Computed values

| crystal | system | method | Al-O bond length within the adsorbate [Å] | longest C-F bond length within the adsorbate [Å] |
|---|---|---|---|---|
| Al(hfac) adsorbed on Rh(100) | hfac: hexafluoroacetylacetonate | rev-vdW-DF2 | 1.76 | 1.37 |